First-principles data

We ran r2SCAN ΔSCF on r2SCAN+rVV10 geometries on an N atom (in C4H12N2Zr; bonded to 2 C and Zr; one of 2 alike) of the adsorbed product of the step O-H* + O-Zr(NMe2)3* → (O)2Zr(NMe2)2* + HNMe2 (earlier: Zr(NMe2)4 binds at O-H and loses NMe2 as HNMe2) on amorphous SiO2 with 4.1 OH per nm² (coverage 0.69 per nm²) (remark: its lab check passed, but had no case like this; one small patch, and a learned potential made the glass; the surface is metastable, as it has a lower form; the product may have lower forms) and found that its core-level N 1s binding energy (from the vacuum level of the adsorbate-free surface, calibrated to one measured line) is 403.44 eV. When a surface N atom (bonded to 2 Si; 0.2 Å below the surface's top heavy atom; one of 9 alike) of bare β-Si3N4(0001) is calculated with r2SCAN ΔSCF on r2SCAN+rVV10 geometries (remark: its lab check passed, but had no case like this; the surface is metastable, as it has a lower form), the core-level N 1s binding energy (from the vacuum level, calibrated to one measured line) is 401.74 eV, the core-level N 1s binding-energy shift (relative to the substrate's own line) is -0.90 eV, the initial-state part of the N 1s shift (relative to the substrate's own line) is -0.76 eV and the final-state (screening) part of the N 1s shift (relative to the substrate's own line) is -0.14 eV.